ZrN [Fm-3m], fluorine interstitial migration, at the top of the highest barrier on the 3D diffusion pathway, 2 Zr and 2 N neighboring F by DFT-r2SCAN -> shortest F-Zr distance 1.98 Å, shortest F-N distance 2.12 Å, distance of F from the nearest ideal Zr site 1.62 Å, length of F's hop 2.29 Å